Simulation summary

Task: estimate the WC result for Sc4SiGe3O14 [R-3m, no. 166].
Answer: theoretical VBM–CBM gap 3.6 eV

Q: What does HISS give for MgPb3S3Se [Cm, no. 8]?
A: The theoretical VBM–CBM gap is 1.5 eV.

Q: What does r2SCAN give for CaCu4As2 [P42/mnm]?
A: The atomic volume is 16 Å^3/atom.

Q: What does r2SCAN give for MgPd5Te [P4/mmm]?
A: The electronic density of states near the Fermi level (within about 0.4 eV) is 0.288 states/eV per atom.

Task: estimate the r2SCAN result for Pt2CoPdNi4Si4 [I4mm, no. 107].
Answer: atomic volume 12 Å^3/atom

Task: estimate the vdW-DF2 result for a (100)-oriented surface of Zr2Co2Cu intermetallic [P4/mbm, no. 127] (13.2 Å thick film) (remark: doubtful: it includes the strain energy of another functional's geometry).
Answer: E_surf 1.6 J/m²

Task: estimate the HSE06 result for BeMg2SeS2 [Cm, no. 8].
Answer: atomic volume 21 Å^3/atom

Q: What does SevenNet-l3i5 (machine-learned potential) give for SrPb3Cu2O4F4 [Amm2, no. 38]?
A: The polycrystalline shear wave velocity is 1.936 km s⁻¹ and the Debye temperature from elastic wave velocities is 259.0 K.

Q: What does LAK give for Ir3Rh3Al2 intermetallic [Pmmm, no. 47]?
A: The electronic density of states near the Fermi level (within about 0.4 eV) is 0.834 states/eV per atom.

Q: What does AM05 give for a neutral Mo vacancy defect (VMo) (site 5 of 6) in NbMo11Al4 intermetallic [Amm2, no. 38] (vs. pure elements, 32 atoms/cell) (remark: doubtful: it includes the strain energy of another functional's geometry)?
A: The energy of formation is 4.1 eV.

Q: What does r2SCAN give for a (010)-oriented surface of hafnium zirconium cobalt silicide HfZrCoSi2 [C2/m, no. 12] (5.8 Å thick film)?
A: The electronic density of states near the Fermi level (within about 0.2 eV) is 0.865 states/eV per atom.

Task: estimate the PBEsol result for MnFe2Ni2 intermetallic [C2/m, no. 12] (remark: doubtful).
Answer: electronic density of states near the Fermi level (within about 0.4 eV) 1.359 states/eV per atom, spin polarization near EF -17.84 % and largest local magnetic moment (spin contribution) 1.355 μB

Task: estimate the HISS result for a neutral Se vacancy defect (VSe) (next to 1 Al) in a sheet of indium aluminum selenide InAlSe3 (supercell of 45 atoms) (remark: doubtful).
Answer: ionization potential 6.9 eV

Q: What does vdW-DF give for Sb substituting for Ge (site 1 of 2) in Al2Ge2O7 [P21/m] (1 in 8)?
A: The net spin magnetization integrated over the cell is 1 μB and the largest local magnetic moment (spin contribution) is 0.324 μB.

Q: What does r2SCAN give for Pd replacing Ag (PdAg) (site 1 of 3) in strontium silver tin germanide Sr2Ag4SnGe3 [C222, no. 21] (sublattice concentration 1/12)?
A: The ΔE_sub is -0.9 eV.

Q: What does r2SCAN+D4 give for a 2D sheet of silicon monotelluride (SiTe) [Cmc21, no. 36] (2 layers thick)?
A: The electron affinity (EA) is 3.9 eV.